Sr2H2ClBr (P4mm) | GLLB-SC | average electron effective mass: 0.54 m_e
cubic zirconium(IV) oxide, at 1.5 GPa | DFT (PBEsol) | average electron effective mass: 0.79 m_e
Rb2CaH4 (I4/mmm, no. 139), (110) in-plane biaxial strain of -1% | WC | average electron effective mass: 0.71 m_e
Ga2AsP (Cm), -1% uniaxial strain along [001] | DFT (PBEsol) | average electron effective mass: 0.15 m_e
Li6NAs (P-6m2, no. 187) | RPBE | average electron effective mass: 0.43 m_e
Cs3Cl2Br (Immm), -2.4% uniaxial strain along [100] | vdW-DF-cx | average electron effective mass: 0.39 m_e
NaBr2F (P4/mmm, no. 123) | WC | average electron effective mass: 0.33 m_e
ordered Si0.25Ge0.75O2 (C2, no. 5), +2% [010] uniaxial strain | DFT (PBE) | average electron effective mass: 0.50 m_e